Computed values

r²SCAN + Boltzmann transport run on Pd3Be (space group Cmcm) (remark: this method missed its lab check) finished: electrical resistivity due to phonon scattering at 673 K, current along a = 8.95 μΩ·cm, electrical resistivity due to phonon scattering at 673 K, current along b = 13.4 μΩ·cm, phonon-limited electrical resistivity along c at 673 K = 18.3 μΩ·cm, orientationally averaged phonon-limited resistivity at 673 K = 12.4 μΩ·cm